formula & symmetry & functional & remark & energy per atom referenced to the R-3c structure [meV atom⁻¹] \\
\hline
cubic CO$_2$ & Fm-3m & DFT (r2SCAN) & doubtful: it includes the strain energy of another functional's geometry & 3883 \\